Computed values

Formula  Symmetry  System  Method  Remark  Highest-frequency Γ mode without LO–TO splitting [1/cm]
Mg2SiGeAs4  I-4  -  DFT (PBEsol)  without LO-TO splitting  381
BiNaSe2  R-3m  -  DFT (PBEsol)  without LO-TO splitting  166
Cs2TiCl4Br2  C2/m  on the lattice of Cs2HfCl4Br2  hybrid DFT (HSE06)  without LO-TO splitting  329
Ti2Zr3VN6  P-3m1  -  DFT (PBEsol)  without LO-TO splitting  577
SnRbSb  R3m  -  PET-MAD-S 1.6 (machine-learned potential)  without LO-TO splitting  167
NiScLiSi  F-43m  +2.4% biaxial strain in (001), no Poisson relaxation  rev-vdW-DF2  without LO-TO splitting  427
GeRu2O6  P-31m  at the lattice parameters of PbRu2O6  SevenNet-l3i5 (machine-learned potential)  without LO-TO splitting  516
AlGa5N4Sb2  P3m1  -  DFT (PBEsol)  without LO-TO splitting  658
In5N4P  R3m  uniaxial strain ε = -0.75% along [0001]  DFT (PBEsol)  without LO-TO splitting  559
Sc2AsTe  P63/mmc  -  DFT (r2SCAN)  without LO-TO splitting  264
Mg2CdZn2S5  I-4m2  -  PET-OMAD-S (machine-learned potential)  without LO-TO splitting  390
WVNb  I4mm  at the lattice parameters of VCrW  SevenNet-l3i5 (machine-learned potential)  without LO-TO splitting  260